{"formula": "amorphous Si₃N₄ film surface with NH₂ and NH site densities of 4.3 and 4.3 nm⁻², respectively", "case": "reaction N-H* + MoCl5 → N-MoCl4* + HCl at a full inhibitor layer of 1,2-ethanedithiol (bound by ethanedithiol + NH2* → C2H5S2* + NH3; 3.4 per nm²), less one molecule per cell,, 1.16 nm² cell, gas at 10 Pa", "xc": "transition-state theory on rev-vdW-DF2//r2SCAN+rVV10", "remark": "not checked against measurements; an unconfirmed saddle; its edge-sharing tetrahedra may be unusually reactive; one patch of a glass that a learned potential made; the reference layer relaxed to a lower form; the separated products may be too high; the slab has a lower form; with estimated vibrations", "log10(r_net / s⁻¹) per site at 250 °C, competing reactions neglected": -3.4, "log10(r_net / s⁻¹) per site at 400 °C, competing reactions neglected": -3.1, "log10(r_net / s⁻¹) per site at 550 °C, competing reactions neglected": -2.9}
{"formula": "Si(100)-(2×1):H with one H per dimer atom", "case": "reaction Si-H* + SiH2I2 → Si-I* + SiH3I, 1.18 nm² cell, gas at 10 Pa", "xc": "transition-state theory on HSE06-D3(BJ)//r2SCAN+rVV10", "remark": "r2SCAN+rVV10 missed its lab check on sticking probabilities", "log10(r_net / s⁻¹) per site at 150 °C, competing reactions neglected": -9.5, "log10(r_net / s⁻¹) per site at 250 °C, competing reactions neglected": -7.7, "log10(r_net / s⁻¹) per site at 350 °C, competing reactions neglected": -6.4, "log10(r_net / s⁻¹) per site at 450 °C, competing reactions neglected": -5.5}
{"formula": "amorphous Al2O3 with 7.2 OH per nm²", "case": "reaction O-H* + HfCl4 → O-HfCl3* + HCl at a full inhibitor layer of bis(dimethylamino)dimethylsilane (bound by SiMe2(NMe2)2 + H* → SiC4H12N* + C2H7N; 1.8 per nm²), less one molecule per cell,, 1.11 nm² cell, gas at 10 Pa", "xc": "transition-state theory on HSE06-D3(BJ)//r2SCAN+rVV10", "remark": "not checked against measurements; one patch of a glass that a learned potential made; the slab has a lower form; with estimated vibrations", "log10(r_net / s⁻¹) per site at 150 °C, competing reactions neglected": 1.5, "log10(r_net / s⁻¹) per site at 250 °C, competing reactions neglected": 3.5, "log10(r_net / s⁻¹) per site at 350 °C, competing reactions neglected": 4.0}
{"formula": "bare Ru(0001)", "case": "reaction [C2H3O2]* + Ru(EtCp)2 → EtCp* + [C2H3O2]Ru(EtCp)* (Ru(EtCp)2 = bis(ethylcyclopentadienyl)ruthenium) at a full inhibitor layer of acetic acid (bound by AcOH → C2H3O2* + ½ H2; 7.6 per nm²), 1.57 nm² cell, gas at 10 Pa", "xc": "transition-state theory on r2SCAN+rVV10", "remark": "not checked against measurements; from a constrained structure, not a true saddle; the final products' energy is unknown; with estimated vibrations", "log10(r_net / s⁻¹) per site at 150 °C, competing reactions neglected": -90.7, "log10(r_net / s⁻¹) per site at 250 °C, competing reactions neglected": -73.7, "log10(r_net / s⁻¹) per site at 350 °C, competing reactions neglected": -62.0}